PbSn4O10 in P42/mnm | G0W0@r²SCAN | calculated Eg^QP (G₀W₀): 2.42 eV